Task: estimate the r2SCAN-L result for ScCoC in P4$_2$/mmc, No. 131 (spins ferromagnetic) (remark: doubtful).
Answer: largest single-site spin moment (m$_{max}$) 0.525 μ_B

Q: What does Hartree-Fock give for cubic perovskite TlNiF$_3$ in Pm$\bar{3}$m, No. 221 (-2% biaxial strain in the (110) plane) (remark: doubtful: the result may have an error that comes from the set-up or the analysis)?
A: The largest single-site spin moment (m$_{max}$) is 1.913 μ_B.

Q: What does hybrid DFT (HSE06) give for MnTiF6 in Fm-3m?
A: The largest single-site spin moment (m$_{max}$) is 4.236 μ_B.

Q: What does PBEsol+SOC give for ZnCuMo$_2$O$_8$ in P$\bar{1}$, No. 2 (at 16 GPa)?
A: The largest single-site spin moment (m$_{max}$) is 0.515 μ_B and the max. abs. orbital moment on a single atom is 0.050 μ_B.